First-principles data

With DFT-r2SCAN, we obtain for Ca4LaAg5 in P4/mmm (remark: metallic, and in good metals electrons carry most of the heat) a Pugh's ratio B/G of 2.48, a speed of longitudinal sound waves of 3.43 km/s, a vt of 1.76 km/s, a Debye velocity of 1.97 km/s, a Debye temperature (ΘD) of 199 K and a minimum lattice thermal conductivity of 0.45 W/(m K).
With DFT-r2SCAN, we obtain for PdSbO4 in I41md a theoretical band gap of the insulating spin channel of 1.11 eV.
Calculations on SrGa2Bi in P21/m with r2SCAN+rVV10 yield a N_4d(EF) of Sr in states/(eV·Sr atom) of 0.27, a N_4s(EF) of Ga in states/(eV·Ga atom) of 0.049, a N_4p(EF) of Ga in states/(eV·Ga atom) of 0.25, a N_6s(EF) of Bi in states/(eV·Bi atom) of 0.050 and a N_6p(EF) of Bi in states/(eV·Bi atom) of 0.63.
Calculations on NaCdIn2(PO4)3 in C2/c with DFT-r2SCAN yield a mean Bader effective charge QB of Na of 0.90 e, a mean Bader effective charge QB of Cd of 1.44 e, a mean Bader effective charge QB of In of 2.11 e, a mean Bader effective charge QB of P of 3.88 e and a mean Bader effective charge QB of O of -1.52 e.
With DFT-r2SCAN, we obtain for Sc6CoZn5 in Cmmm a mean Bader basin volume V_Bader of Sc of 12.1 Å^3, a mean Bader basin volume V_Bader of Co of 24.0 Å^3 and a mean Bader basin volume V_Bader of Zn of 24.0 Å^3.
Calculations on Cs2SrCaCl6 in Fm-3m with r2SCAN+rVV10 yield a shortest Ca–Cl bond length of 2.68 Å, a shortest Sr–Cl bond length of 2.81 Å and a shortest Cs–Cl bond length of 3.88 Å.
With DFT-r2SCAN, we obtain for SrZnGaGe2 in I-4m2 an absorption cross section per particle volume (C_abs/V) for a small sphere immersed in water, 400 to 700 nm of 11 μm²/μm³ and an absorption cross section per particle volume (C_abs/V) for a small sphere immersed in water, 700 to 1350 nm of 3.9 μm²/μm³.
With r2SCAN+rVV10, we obtain for Rb2GeSe3 in P-1 an E_f of -1.0 eV atom⁻¹.
With DFT-r2SCAN, we obtain for WCr4Ir in F-43m a density of states at the Fermi level of 0.95 per eV per atom.
With DFT-HSE06, we obtain for RbNa2B6O10Br in Pnma a theoretical direct band gap of 6.39 eV, a theoretical Eg (with SOC) of 6.25 eV and a theoretical smallest direct gap including spin–orbit coupling (SOC) of 6.25 eV.
Calculations on C30H24Cl6N4O8Zn2 in P-1 with r2SCAN+rVV10 yield an electron effective mass of 23.00 m0.
Calculations on Ni2CuB2 in P4/mbm with DFT-r2SCAN yield a wavelength of the reflectance dip of 570 nm and a reflectivity at the dip wavelength of 45 %.
With DFT-r2SCAN, we obtain for HfRuZn11 in C2/m a total DOS at the Fermi energy calculated with SOC of 0.37 per eV per atom and a SOC-corrected cohesive energy of 2.29 eV atom⁻¹.
With DFT-r2SCAN, we obtain for Li3Mn2PuSe6 in C2/m a mean atomic volume of 21 Å3/atom.
With DFT-r2SCAN, we obtain for Mn2GeSe4 in Pnma a band gap pressure coefficient of -56.5 meV/GPa, a theoretical dE_g/d ln V of 2.84 eV, a theoretical dE_g^dir/d ln V of 2.54 eV, a logarithmic derivative of the magnetic moment with respect to volume of 0.17 and a K of 50.3 GPa.
With DFT-r2SCAN, we obtain for HfMo7 in Im-3m an E_f of 0.0 eV atom⁻¹.